Calculated properties

We ran PBEsol (partly with r2SCAN force constants) + T-matrix on a substitutional vanadium impurity in C (space group Fd3̄m) (q = +1, V displaced from the lattice site after relaxation) (remark: not checked against measurements; from a small supercell, whose images affect the defect strongly) and found that its lowest resonant phonon-scattering frequency (sharp or broad, from the scattering phase shifts) is 9.1 THz.

We ran r2SCAN + T-matrix on F at an interstitial site in zinc blende InP (defect charge of -1) (remark: not checked against measurements; the defect's scattering is probably a little low; a charged defect's resonance can depend on the cell's size) and found that its lowest resonant phonon-scattering frequency (sharp or broad, from the scattering phase shifts) is 3.1 THz.

We ran PBEsol (partly with r2SCAN force constants) + T-matrix on F on As's site in zinc-blende GaAs (space group F-43m) (neutral, F relaxed off the site, like an interstitial beside a vacancy) (remark: not checked against measurements) and found that its lowest resonant phonon-scattering frequency (sharp or broad, from the scattering phase shifts) is 1.6 THz.

We ran r2SCAN + T-matrix on H at an interstitial site in β-SiC (defect charge of +1) (remark: not checked against measurements; the defect's scattering is probably a little low; a charged defect's resonance can depend on the cell's size; rough, as an atom is too loosely held to be harmonic; its structure depends on the supercell's size) and found that its lowest resonant phonon-scattering frequency (sharp or broad, from the scattering phase shifts) is 2.0 THz.

We ran PBEsol (partly with r2SCAN force constants) + T-matrix on C at an interstitial site in cubic GaP (charge state +1, 1 unpaired electron) (remark: not checked against measurements; the defect's scattering is probably a little low; a charged defect's resonance can depend on the cell's size; leaves out scattering by the defect's spin or reorientation; from a small supercell, whose images affect the defect strongly) and found that its lowest resonant phonon-scattering frequency (sharp or broad, from the scattering phase shifts) is 2.1 THz.

We ran HSE06 (partly with r2SCAN force constants) + T-matrix on Ru incorporated on the Al sublattice in wurtzite AlN (-2 charge state with 3 unpaired e⁻) (remark: not checked against measurements; the defect's scattering is probably a little low; a charged defect's resonance can depend on the cell's size; leaves out scattering by the defect's spin or reorientation) and found that its lowest resonant phonon-scattering frequency (sharp or broad, from the scattering phase shifts) is 2.8 THz.

When Be incorporated on the In sublattice in zinc blende InAs (defect charge of -1) is calculated with HSE06 (partly with r2SCAN force constants) + T-matrix (remark: not checked against measurements; the defect's scattering is probably a little low; a charged defect's resonance can depend on the cell's size), the lowest resonant phonon-scattering frequency (sharp or broad, from the scattering phase shifts) is 2.7 THz.

We ran PBEsol (partly with r2SCAN force constants) + T-matrix on W on Ge's site in zinc-blende GeSi (space group F-43m) (ordered model, charge -2) (remark: not checked against measurements; from a small supercell, whose images affect the defect strongly; the real, disordered material conducts heat much less well) and found that its lowest resonant phonon-scattering frequency (sharp or broad, from the scattering phase shifts) is 2.1 THz.

We ran HSE06 (partly with r2SCAN force constants) + T-matrix on C on O's site in β-Ga2O3 (space group C2/m) (threefold (two tetrahedral Ga neighbors) O site, charge +4, C relaxed off the site, like an interstitial beside a vacancy) (remark: not checked against measurements; the defect's scattering is probably a little low; a charged defect's resonance can depend on the cell's size; rough, as an atom is too loosely held to be harmonic) and found that its lowest resonant phonon-scattering frequency (sharp or broad, from the scattering phase shifts) is 0.27 THz.

When C incorporated on the Hf sublattice in monoclinic HfO₂ (neutral charge state, relaxed off-site C, interstitial-vacancy-like configuration) is calculated with PBEsol (partly with r2SCAN force constants) + T-matrix (remark: not checked against measurements; the host's anharmonic force constants fit less well than usual), the lowest resonant phonon-scattering frequency (sharp or broad, from the scattering phase shifts) is 4.5 THz.

When As incorporated on the N sublattice in beta-Si₃N₄ (6h N position, q = +2, off-site As in a V_N–As_i-like configuration) is calculated with r2SCAN + T-matrix (remark: not checked against measurements; the defect's scattering is probably a little low; a charged defect's resonance can depend on the cell's size; this method makes the pure crystal's conductivity far too high), the lowest resonant phonon-scattering frequency (sharp or broad, from the scattering phase shifts) is 2.8 THz.